First-principles data

| Compound | Space group | Theory | Result |
|---|---|---|---|
| Hf3Zr3CoAl2 | #189 | r²SCAN | net magnetic moment 0.05 μB/atom |
| Rb2HPO4 | #4 | r²SCAN | energy above hull 0.0 meV/atom; cohesive energy 4.50 eV/atom; density 3.34 g/cm³ |
| La2PtSi2 | #12 | r²SCAN | absorption of a small sphere in water (400 to 700 nm) 16 μm²/μm³; absorption of a small sphere in water (700 to 1350 nm) 6.1 μm²/μm³ |
| Ba3Ag4Al4 | #217 | r²SCAN | nearest neighbours (Ag–Al) 2.64 Å; nearest neighbours (Ba–Ag) 3.42 Å |
| K2PbGeBr6 | #146 | HSE06 | calculated band gap 2.38 eV |
| Mg2Co5B4 | #69 | r²SCAN | elastic constant (C44) 133 GPa; elastic constant (C55) 96.7 GPa; elastic constant (C66) 77.9 GPa |
| Ir3Zn5 | #139 | r²SCAN | mean Bader charge (Ir) -0.81 e; mean Bader charge (Zn) 0.48 e |
| RaLa2MnS5 | #140 | r2SCAN+rVV10 shifted to the HSE06 gap | refractive index at 589 nm (across c) 2.71; refractive index at 589 nm (along c) 2.75 |